Within ωB97M-V//ωB97X-D3(BJ), the gas-phase dissociation Al(iPr)2⁻ → Al(iPr) + iPr⁻ (remark: not checked against measurements) is found to have a reaction energy for dissociation at 0 K of 2.75 eV.

the gas-phase dissociation CoCp(C2H4)⁻ → Co(C2H4) + Cp⁻ was studied in ωB97M-V//ωB97X-D3(BJ) (remark: not checked against measurements; a ground state's spin is unsure; spin-contaminated), where its reaction energy for dissociation at 0 K equals 2.68 eV.

Within ωB97M-V//ωB97X-D3(BJ), gas-phase cleavage of the parent ion TaHF⁺ into the fragment ion TaH⁺ and atomic F (remark: not checked against measurements) is found to have a reaction energy for dissociation at 0 K of 6.08 eV.

the gas-phase dissociation MoCl2(NMe2)⁺ → MoCl2⁺ + NMe2 was studied in ωB97M-V//ωB97X-D3(BJ) (remark: not checked against measurements), where its reaction energy for dissociation at 0 K equals 4.28 eV.

Within ωB97M-V//ωB97X-D3(BJ), the gas-phase dissociation TeCl(SMe)⁻ → TeCl⁻ + SMe (remark: not checked against measurements) is found to have a reaction energy for dissociation at 0 K of 1.67 eV.

Within ωB97M-V//ωB97X-D3(BJ), gas-phase cleavage of the parent ion InHCl$_{2}$⁺ into the fragment ion InCl$_{2}$⁺ and atomic H (remark: not checked against measurements) is found to have a reaction energy for dissociation at 0 K of 0.45 eV.

the gas-phase dissociation SnCl2(NH2)⁺ → SnCl(NH2) + Cl⁺ was studied in ωB97M-V//ωB97X-D3(BJ) (remark: not checked against measurements), where its reaction energy for dissociation at 0 K equals 6.92 eV.

the gas-phase reaction ZrH$_{3}$Cl⁻ → ZrH$_{2}$Cl + H⁻ was studied in ωB97M-V//ωB97X-D3(BJ) (remark: not checked against measurements; a structure keeps a stray imaginary mode), where its reaction energy for dissociation at 0 K equals 3.48 eV.

Within ωB97M-V//ωB97X-D3(BJ), the gas-phase dissociation AsF5⁺ (in loosely held pieces) → AsF4⁺ + F (remark: not checked against measurements) is found to have a reaction energy for dissociation at 0 K of 0.15 eV.

Within ωB97M-V//ωB97X-D3(BJ), the breakup of the free negative ion CoCl(CO)$_{3}$⁻ into Co(CO)$_{3}$⁻ and Cl fragments (remark: not checked against measurements; far from the other functionals; the double hybrid and the other functionals disagree) is found to have a reaction energy for dissociation at 0 K of 4.04 eV.

the gas-phase dissociation Cr(acac)⁺ → Cr⁺ + acac (acac: acetylacetonato) was studied in ωB97M-V//ωB97X-D3(BJ) (remark: not checked against measurements), where its reaction energy for dissociation at 0 K equals 4.69 eV.

the gas-phase dissociation NiCl2(py)⁻ → NiCl(py)⁻ + Cl (py: pyridine) was studied in ωB97M-V//ωB97X-D3(BJ) (remark: not checked against measurements; spin-contaminated), where its reaction energy for dissociation at 0 K equals 4.31 eV.

Within ωB97M-V//ωB97X-D3(BJ), the gas-phase dissociation SiMe(OH)⁻ → Si(OH) + CH3⁻ (remark: not checked against measurements; more diffuse functions might bind the anion more; the ion is at best metastable) is found to have a reaction energy for dissociation at 0 K of 3.10 eV.

Within ωB97M-V//ωB97X-D3(BJ), gas-phase fragmentation of the TiO(OH)⁻ anion to TiO⁻ and neutral OH (remark: not checked against measurements; a ground state's spin is unsure) is found to have a reaction energy for dissociation at 0 K of 4.50 eV.

the gas-phase dissociation HfCl3(Me-amd)⁺ → HfCl2(Me-amd) + Cl⁺ (Me-amd: N,N'-dimethylacetamidinato) was studied in ωB97M-V//ωB97X-D3(BJ) (remark: not checked against measurements), where its reaction energy for dissociation at 0 K equals 9.93 eV.

the gas-phase dissociation MoH2Cl4⁻ (rearranged) → MoH2Cl3⁻ + Cl was studied in ωB97M-V//ωB97X-D3(BJ) (remark: not checked against measurements; unsure, as CCSD(T) disagrees), where its reaction energy for dissociation at 0 K equals 3.38 eV.

Within ωB97M-V//ωB97X-D3(BJ), GeBr$_{2}$I$_{2}$⁺ → I⁺ + GeBr$_{2}$I in the gas phase (remark: not checked against measurements) is found to have a reaction energy for dissociation at 0 K of 3.18 eV.

Within ωB97M-V//ωB97X-D3(BJ), the gas-phase reaction SiFBrI⁻ → SiBrI + F⁻ (remark: not checked against measurements) is found to have a reaction energy for dissociation at 0 K of 4.39 eV.

the gas-phase dissociation HfCp2(NH2)2⁺ → HfCp(NH2)2 + Cp⁺ was studied in ωB97M-V//ωB97X-D3(BJ) (remark: not checked against measurements), where its reaction energy for dissociation at 0 K equals 5.09 eV.

Within ωB97M-V//ωB97X-D3(BJ), the gas-phase dissociation MoF6⁻ → MoF5⁻ + F (remark: not checked against measurements) is found to have a reaction energy for dissociation at 0 K of 4.44 eV.

Within ωB97M-V//ωB97X-D3(BJ), CF$_{2}$⁻ loss from C$_{2}$F$_{5}$⁻ to form CF$_{3}$ in the gas phase (parent molecule: pentafluoroethyl radical) (remark: not checked against measurements) is found to have a reaction energy for dissociation at 0 K of 4.16 eV.

Within ωB97M-V//ωB97X-D3(BJ), the gas-phase dissociation Ta(NtBu)F⁻ → Ta(NtBu)⁻ + F (remark: not checked against measurements) is found to have a reaction energy for dissociation at 0 K of 7.09 eV.

the gas-phase dissociation CoOF2⁻ → CoOF + F⁻ was studied in ωB97M-V//ωB97X-D3(BJ) (remark: not checked against measurements), where its reaction energy for dissociation at 0 K equals 3.65 eV.

Within ωB97M-V//ωB97X-D3(BJ), the gas-phase dissociation Nb(NtBu)⁻ → Nb⁻ + NtBu (remark: not checked against measurements; an atom's spin-orbit lowering may be too small) is found to have a reaction energy for dissociation at 0 K of 5.27 eV.